compound	case	functional	remark	activation energy for molecular desorption from the Arrhenius equation at 250 °C [eV]	log10[k_des,mol (s⁻¹)] at 150 °C	log10[k_des,mol (s⁻¹)] at 250 °C	log10[k_des,mol (s⁻¹)] at 350 °C
bare Ru(0001) slab	RuO4 adsorbed on a full inhibitor layer of C6H6 (bound by C6H6 → C6H6*; 2.5 per nm²), less one molecule per cell,, lateral cell area: 1.57 nm²	transition-state theory on optB88-vdW//r²SCAN+rVV10	not checked against measurements; with estimated vibrations	4.35	-34.1	-24.2	-17.5